{"compound": "PdCu2In", "space_group": "P4/mmm", "method": "GGA-PBEsol", "remark": "without LO-TO splitting", "top zone-centre optical mode [cm^-1]": 215}